Computed values

Calculations on the orthorhombic MnCo2(001) surface in Cmcm (thickness t = 7.8 Å) with DFT-PBEsol (remark: doubtful) yield an E_vac − E_F of 5.08 eV.

With DFT-HSE06, we obtain for the tetragonal YPdAuAg(100) surface in I-4m2 (thickness t = 4.2 Å) (remark: doubtful: it includes the strain energy of another functional's geometry) a surface energy per unit area of 1.04 J m-2.

Calculations on ZrInSb2 in Amm2 with DFT-r2SCAN yield a lattice constant a of 4.324 Å, a b-axis length of 4.033 Å, a lattice parameter c of 11.52 Å, a mass per unit volume of 7.432 g/cc, a nearest-neighbor distance averaged over all atoms of 2.919 Å and a shortest nearest-neighbor distance of 2.826 Å.

With DFT-r2SCAN, we obtain for substitutional Cu on the B site in zinc blende boron monophosphide (x_Cu = 12.5%) a lattice constant a of 4.614 Å, an average distance from the impurity site to the 4 nearest atoms of 2.120 Å and a relative variation of the volume per atom of 5.520 %.

With DD-r²SCANH, we obtain for a palladium dopant on a lead site (Pd_{Pb}) (site 1 of 2) in orthorhombic red lead in Pbam (1 in every 12 substituted) a calculated largest energy gap near the Fermi level of 1.993 eV and a calculated gap between the highest occupied and lowest unoccupied levels of 1.993 eV. In experiments on undoped Pb3O4 (P42/mbc), the band gap is 2.1 eV (diffuse reflectance spectroscopy).

Calculations on the orthorhombic Zn3SSeTe(100) surface in Imm2 (thickness t = 8.1 Å) with DFT-PBEsol yield an ionization potential (IP) of 5.28 eV.

With WC, we obtain for a cobalt dopant on a beryllium site (Co_{Be}) in B3 beryllium sulfide (1 in every 27 substituted) a net spin magnetic moment per cell of 3 Bohr magnetons and a highest spin magnetic moment among all atomic sites of 2.078 Bohr magnetons.

Calculations on the trigonal BaAl2Ti2O8(10-11) surface in P-3 (thickness t = 8.2 Å) with r²SCAN+D3(BJ) yield a conduction band minimum below the vacuum level of 2.05 eV.

With DFT (LDA), we obtain for a vanadium dopant on a platinum site in 1T-platinum disulfide (25% V substitution) (remark: doubtful: the moment doesn't fit the electron count, so bands are partly filled on this k-mesh) a calculated gap between the highest occupied and lowest unoccupied levels of 0.000 eV.

Calculations on the orthorhombic ScZrZn3(010) surface in Cmcm (thickness t = 12.7 Å) with SG4 yield an E_vac − E_F of 3.06 eV.

Calculations on a neutral Ti vacancy in TiWMo2Si8 in P4/mmm (48-atom cell, from the pure elements) with optB88-vdW (remark: doubtful: it includes the strain energy of another functional's geometry) yield a formation enthalpy of 3.62 eV.

With DFT-PBEsol, we obtain for monoclinic Mg2AgGaSe3S in Cm an E_form of -0.85 eV per atom.

Calculations on a neutral vacant selenium site (Va_{Se}) (site 1 of 6) in monoclinic PdZrMoSe6 in Cm (27-atom supercell) with DFT-HSE06 yield a density of states within about 0.4 eV of the Fermi energy of 0.165 states/eV per atom.

With DFT-r2SCAN, we obtain for Fe2PtNi in R-3m a calculated band-gap energy of 0.00 eV.

Calculations on tetragonal HfZrTi3N5 in I4mm with HISS yield a density of states within about 0.4 eV of the Fermi energy of 0.327 states/eV per atom.

Calculations on tetragonal Cr7Co in P4/mmm (middle impurity pair) with DFT-PBEsol (remark: doubtful) yield a density of states within about 0.4 eV of the Fermi energy of 0.899 states/eV per atom, a spin polarization P close to the Fermi level of 23.40 %, a net spin magnetic moment per cell of 5.24 Bohr magnetons and a highest spin magnetic moment among all atomic sites of 1.056 Bohr magnetons.